Calculated properties

At the DFT (PBEsol) level, Al₂CuCr (space group P4/mmm) shows a DOS near EF (about ±0.4 eV) of 0.543 states/eV per atom, a spin polarization near the Fermi level of 6.90 % and a largest single-site spin moment (m_max) of 1.270 μ_B.
According to r²SCAN+D3(BJ), a two-dimensional crystal of chloromagnesite (MgCl₂) (2 layers) has a CBM effective mass of 0.38 m₀.
At the DFT (PBEsol) level, indium-site molybdenum in InP (1 in 16) shows an energy of substitution of 2.01 eV.
According to HSE06 hybrid DFT, a neutral indium-on-silver antisite defect in In₃AgLa₂ (space group P3m1) (36-atom cell, from the pure elements) (remark: doubtful: it includes the strain energy of another functional's geometry) has a formation energy E_f of -0.13 eV.
At the r2SCAN meta-GGA level, Ga₂Co₄Ca₃(010) surface (space group C2/m) (4.1 Å film) shows a total magnetic moment per atom of 0.65 Bohr magnetons per atom.
At the DFT-LDA level, Mo₆NbTa₅(001) surface (space group Immm) (6.8 Å film) shows an electron work function of 4.54 eV.
At the r2SCAN meta-GGA level, a neutral Sb-on-In antisite in In2Ga4AlSb7 (space group Imm2) (28-atom cell, from the pure elements) shows a formation energy E_f of 1.76 eV.
At the DFT (PBEsol) level, Sr8RuIrO12 (space group R-3) shows a largest single-site spin moment (m_max) of 1.224 μ_B and a mixing energy relative to Sr₄IrO₆ and Sr₄RuO₆ in the R3̄c structure of -3.555 meV per atom.
According to AM05, silicon-site niobium (site 2 of 2) in y-Y₂Si₂O₇ (1 in 8) (remark: doubtful: it includes the strain energy of another functional's geometry) has an energy of substitution of 3.42 eV.
According to HSE12s, Sc3Pt4In (space group R-3m) has a calculated band-gap energy of 0.00 eV.
At the vdW-DF-cx level, SnGe₃STe₂Se (space group P1) (remark: doubtful: it includes the strain energy of another functional's geometry) shows a mixing energy relative to SnGe₃STe₃ and SnGe₃SSe₃ in the Pm structure of -3.203 meV per atom.
According to r2SCAN meta-GGA, a neutral titanium vacancy (site 1 of 2) in NbTiN₂ (space group P2/m) (24-atom cell, from the pure elements) has a formation energy E_f of 2.25 eV.
At the DFT (PBEsol) level, nitrogen-site phosphorus (next to 5 Ta) in MoTa₅N₆ (space group P31m) (1 in 18) shows an energy of substitution of 4.17 eV.
At the r2SCAN meta-GGA level, a neutral Al vacancy (site 1 of 3) in In2Ga3Al3P8 (space group Pm) (32-atom cell) shows an average outward displacement of the defect's nearest neighbors of -0.093 angstrom and a largest displacement magnitude among host-lattice atoms of 0.188 angstrom.
At the DFT (PBEsol) level, Bi₂Ge₂O₇ (space group C2/m) shows a heat of formation of -1.56 eV atom⁻¹.
At the DFT-LDA level, GaIn₂Al₅Sb₄As₄ (space group P1) (remark: doubtful: it includes the strain energy of another functional's geometry) shows a mixing energy relative to Al₅Ga₃Sb₄As₄ and Al₅In₃Sb₄As₄ in the Cm structure of 3.008 meV per atom.